First-principles data

Q: What does rev-vdW-DF2 give for the surface reaction SiHOC(CF3)(CHC(CF3)(O))(ads) → hfac(ads) + SiH(ads) on Rh(100) (hfac: hexafluoroacetylacetonate) (remark: this method missed its lab check)?
A: The forward barrier E_a,fwd, referenced to the adsorbed reactant is 0.32 eV.

Q: What does r2SCAN+rVV10 give for one Se atom on free-standing monolayer 1H-WSe2 with two Se vacancies, one in each face and as close as they can be (at the transition state for passing through) (remark: bonds of the sheet break open; changing places with one of the sheet's atoms may be far easier)?
A: The net spin magnetisation is 2 μB.